Simulation summary

| compound | space group | case | functional | minimum In/Zn site-exchange energy [eV] |
|---|---|---|---|---|
| ZnInAsTe | R3m, #160 | elements: In and Zn | r²SCAN+rVV10 | 0.33 |